{"compound": "CeVO3", "space_group": "Pnma", "method": "GGA-PBE", "ΔE_f [eV/atom]": -2.87}
{"compound": "UMgPt2", "space_group": "Fm-3m", "system": "no spin", "method": "r²SCAN", "ΔE_f [eV/atom]": -0.65}
{"compound": "Lu3Pt", "space_group": "Pm-3m", "method": "GGA-PBE", "ΔE_f [eV/atom]": -0.41}
{"compound": "Nb4MoB5", "space_group": "Cmcm", "method": "GGA-PBE", "ΔE_f [eV/atom]": -0.74}
{"compound": "La4Sn2ICl3", "space_group": "P3m1", "method": "r²SCAN+rVV10", "ΔE_f [eV/atom]": -1.81}
{"compound": "KOs2O6", "space_group": "P-31m", "method": "DFT-LDA", "ΔE_f [eV/atom]": -1.45}
{"compound": "LaNi2Sn2", "space_group": "P21/m", "method": "r²SCAN", "ΔE_f [eV/atom]": -0.58}
{"compound": "B6O", "space_group": "R-3m", "method": "r²SCAN", "ΔE_f [eV/atom]": -0.75}
{"compound": "Cs3Tl2Cl5", "space_group": "Cmmm", "method": "r²SCAN+rVV10", "ΔE_f [eV/atom]": -1.88}
{"compound": "UReOs", "space_group": "Cmcm", "system": "no spin", "method": "r²SCAN", "ΔE_f [eV/atom]": -0.04}
{"compound": "Cs2SbCl6", "space_group": "P4/mmm", "method": "r²SCAN", "ΔE_f [eV/atom]": -1.62}
{"compound": "Na2AgLaO3", "space_group": "P4/mmm", "method": "r²SCAN+rVV10", "ΔE_f [eV/atom]": -2.01}
{"compound": "Ba3Dy4O9", "space_group": "R32", "method": "r²SCAN", "ΔE_f [eV/atom]": -3.48}
{"compound": "FeO(OH)", "space_group": "Pca21", "method": "r²SCAN+rVV10", "ΔE_f [eV/atom]": -1.39, "experimental value": "FeO(OH) (goethite (α), Pnma): formation enthalpy -559.3 kJ/mol (298 K)"}
{"compound": "KLiNiP2", "space_group": "Cmcm", "method": "r²SCAN", "ΔE_f [eV/atom]": -0.59}
{"compound": "Li2CrF4", "space_group": "P4/mcc", "method": "r²SCAN+U", "ΔE_f [eV/atom]": -2.89}
{"compound": "Li2BaMg2Si2", "space_group": "R-3m", "method": "GGA-PBE", "ΔE_f [eV/atom]": -0.32}
{"compound": "ZrNI", "space_group": "P21/c", "method": "r²SCAN+D3", "ΔE_f [eV/atom]": -1.66}
{"compound": "antiperovskite Eu3SnO", "method": "r²SCAN", "ΔE_f [eV/atom]": -1.74}
{"compound": "RbAg3S2", "space_group": "P-3m1", "method": "r²SCAN", "ΔE_f [eV/atom]": -0.50}
{"compound": "Cr2SeCl8", "space_group": "C2/m", "method": "r²SCAN+rVV10", "ΔE_f [eV/atom]": -1.21}
{"compound": "Cr3W2O15", "space_group": "C2", "method": "r²SCAN", "ΔE_f [eV/atom]": -1.88}
{"compound": "Ca2BN2(N3)", "space_group": "Pmmm", "method": "r²SCAN", "ΔE_f [eV/atom]": -0.83}
{"compound": "BaCu2Te2", "space_group": "Pnma", "method": "r²SCAN+rVV10", "ΔE_f [eV/atom]": -0.87}